Simulation summary

MN15 gives Mg2ZnP2 (P3m1) a theoretical direct gap Eg,dir of 3.766 eV.
rev-vdW-DF2 gives HfZrS4 (P-3m1) (+0.75% biaxial strain in the (0001) plane) a theoretical direct gap Eg,dir of 1.423 eV.
BEEF-vdW predicts that FrPdH (Cmcm) has a theoretical direct gap Eg,dir of 1.025 eV.
PBE0 gives Cs2PbF6 (P-3m1) (3 GPa) a theoretical direct gap Eg,dir of 6.778 eV.
HSE06 gives Ba3HfSn2O9 (P-3m1) a theoretical direct gap Eg,dir of 4.615 eV.
r2SCAN+D3(BJ) predicts that InGa7Se6S2 (P3m1) (-2% uniaxial strain along [11-20]) has a theoretical direct gap Eg,dir of 1.564 eV.
HISS predicts that In2Al2P3Bi (Amm2) has a theoretical direct gap Eg,dir of 1.011 eV.
r2SCAN gives AgCa2Br5 (C2/c) a theoretical direct gap Eg,dir of 2.786 eV.
HSE06 gives CsRbCa2Sb2 (P4mm) a theoretical direct gap Eg,dir of 2.302 eV.
HSE06 gives K2CaCl4 (C2/m) (under biaxial strain of +1% in the (010) plane) a theoretical direct gap Eg,dir of 6.444 eV.
HSE06 predicts that Al3SiCN3 (Pm) has a theoretical direct gap Eg,dir of 5.053 eV.
vdW-DF3-opt2 predicts that TlF (P4/nmm) (1.5 GPa) has a theoretical direct gap Eg,dir of 2.745 eV.